Formula	Symmetry	System	Method	Surface energy per unit area [J m-2]
(001)-oriented monoclinic RhAsP surface	No. 14	t_film = 8.2 Å	PET-OMAD-S (machine-learned potential)	1.23